otherwise H-terminated Si(001)-2×1, band of the umbrella of CH3 bonded to Si (one mode per cell) at the reacting site after the step SiH3CH3(g) → SiH3* + CH3* (at the two atoms of one dimer (bare Si and bare Si)), 2.4 nm² surface cell by DFT-PBEsol (remark: not checked against measurements; the product may have lower forms) => surface-normal component of the infrared intensity per cell 6.6 km/mol